DFT results

[GGA-PBE] dwornikite (NiSO4·H2O): net magnetization = 0.00 μ_B/atom
[r2SCANh] PbBiO2Br (Cmcm): heat of formation = -1.32 eV/atom